Within HSE06 ΔSCF on r²SCAN geometries, an In atom (with a share of the trapped electrons; neighbours O at 2.07, 2.30 and 2.56 Å; H at 2.07 Å; nearest metal In at 2.84 Å; 1.93 Å from the defect) at an O vacancy holding one H (charge -1; as H on metal; the missing O was bonded to 2 In and 1 Zn; nearest metals In at 1.9 Å, In at 2.0 Å, In at 2.6 Å, Ga at 3.2 Å and Ga at 3.3 Å) in amorphous InGaZnO4 generated with a cooling rate of 270 K/ps (remark: not checked against measurements; a learned potential made the glass; metals trap two of the electrons, and in HSE06 such forms are almost never as stable as charge +1; includes a lasting rearrangement of the glass; without the cell's charged background, about 0.2 eV higher per unit of positive charge) is found to have a core-level In 3d binding-energy shift (relative to its element's mean in the defect-free film) of -0.17 eV.